Calculated properties

At the HSE06@PBE level, a S-for-Cl substitution (S_Cl) (site 2 of 2) in K5Cl3Br2 (C2/m) (16.7% S) shows a calculated width of the largest electronic gap close to E_F of 2.800 eV, a calculated ε(lowest unoccupied) − ε(highest occupied) of 1.934 eV, a total spin magnetic moment of the cell of 1 μB and a maximum local spin moment of 0.440 μB.
At the r²SCAN level, a neutral He interstitial in NaLiTa2O6 (R3) (40-atom cell) shows a maximum host-atom displacement of 0.133 Å.
At the r2SCAN+SOC level, MnP-type RhGe(001) (12.9 Å film) shows a vacuum work function of 4.7 eV.
In experiments on SnO2 (P42/mnm), the electron affinity is 4.8 eV. At the r²SCAN level, the (100) surface of α-PbO2-type SnO2 (Pbcn) (9.6 Å film) shows a conduction band minimum below the vacuum level of 6.9 eV.
At the HSE06@PBE level, a nanosheet of In3GaSe4 (Cm) (1 layer) (remark: doubtful) shows a conduction band minimum below the vacuum level of 4.2 eV.
At the MACE-MPA-0 (machine-learned potential) level, a neutral vacant Ti site (Va_Ti) in orthorhombic perovskite BaTiO3 (30-atom cell, from the pure elements) shows an E_form of 13.5 eV.
According to r²SCAN, the (001) surface of TiGeO4 (P-421m) (17.6 Å film) has a conduction band minimum below the vacuum level of 4.0 eV.
At the PBE+D3(BJ) level, a nanosheet of InS (P63/mmc) (3 layers) shows a conduction band minimum below the vacuum level of 4.8 eV.